Task: estimate the r²SCAN result for Sn₂Ge₃C (P3m1) (+2.4% biaxial strain in the (10-10) plane, other dimensions held).
Answer: mean distance to the closest neighbouring atom 2.325 Å, smallest first-neighbour distance of germanium 2.017 Å and longest Ge bond length in the first coordination shell 2.585 Å

Task: estimate the r²SCAN result for La2InSn (P4/mmm) (on the lattice of La2InGa).
Answer: mean distance to the closest neighbouring atom 3.342 Å and mean Sn-site bond distance (CN = 8) 3.336 Å